{"formula": "InGaZnO₄ in the amorphous phase", "case": "In atom (bonded to 6 O; 2.42 Å from the defect) at interstitial H (charge +1; as a hydroxyl; nearest metals Zn at 2.2 Å, Ga at 2.3 Å, In at 2.4 Å, In at 2.6 Å and Zn at 2.7 Å)", "xc": "r²SCAN", "remark": "not checked against measurements; a learned potential made the glass; without the cell's charged background, about 0.2 eV higher per unit of positive charge; with the core hole its sign may differ", "initial-state In 1s binding-energy shift (relative to its element's mean in the defect-free film) [eV]": 0.04, "initial-state In 1s binding-energy shift (relative to the same atom without the defect) [eV]": 0.26}